Computed values

thermal ALD of Ru on Ru(10-11) from Ru(dmpd)2, then H2O, doses: 10 Pa for 2 s then 100 Pa for 10 s, with 5 s purges, dmpd: 2,4-dimethylpentadienyl / a mean-field microkinetic model on optB88-vdW//rev-vdW-DF2 (worse than guessing on published processes) (remark: this model missed its lab check; the model has no sink for the precursor's carbon, so any that stays limits growth; self-limited growth) / net Ru growth per cycle (200 °C) 0.60 atoms/nm² / net Ru growth per cycle (300 °C) 0.76 atoms/nm² / net Ru growth per cycle (400 °C) 0.98 atoms/nm²
(0001) GaN capped with Al2O3, Ga atom (bonded to 2 N at 1.97 to 2.00 Å, 1 O at 2.19 Å and 1 Al at 2.52 Å; 2.1 Å from the defect's centre; 0.6 Å into the GaN from the interface at the Ga face (0001) of GaN) at an N vacancy (charge +1; 1.5 Å into the GaN from the interface at the Ga face (0001) of GaN) in a stack / r2SCAN ΔSCF on HSE06 geometries (remark: atoms' shifts narrowly missed their lab check; one small model of the interface; the glass has partly ordered; includes a wider rearrangement of the stack; atoms move off their sites) / core-level Ga 2p binding-energy shift (relative to the mean line inside the GaN without the defect) 0.36 eV
amorphous In-Ga oxide (In:Ga = 1:1), O atom (bonded to 2 In and 1 Ga at 2.00 to 2.13 Å), defect-free, quenched sample 7 / r2SCAN with semicore states (remark: such values missed their lab check; a learned potential made the glass) / quadrupole coupling C_Q of ¹⁷O 3.68 MHz
amorphous In-Ga-Zn-O (In:Ga:Zn = 3:1:1), Ga atom (bonded to 5 O at 1.89 to 2.03 Å), quenched sample no. 6, free of defects / LAK on r2SCAN geometries (remark: such values missed their lab check; a learned potential made the glass) / quadrupole coupling C_Q of ⁷¹Ga 17.9 MHz